{"compound": "NbAgS2", "space_group": "P6_3mc, hexagonal", "method": "r²SCAN+rVV10", "ΔHf [eV per atom]": -0.93}